Computed values

When a neutral nitrogen-site vacancy (site 1 of 3) in monoclinic Sc2C3N6 [C2/m, monoclinic] (33-atom cell, from the pure elements) is calculated with optB88-vdW (remark: doubtful: it includes the strain energy of another functional's geometry), the formation energy is 2.60 eV.